First-principles data

Calculations on YClBr2 [C2/m] (+1.5% biaxial strain in the (001) plane) with TASK yield a calculated E_g of 5.62 eV.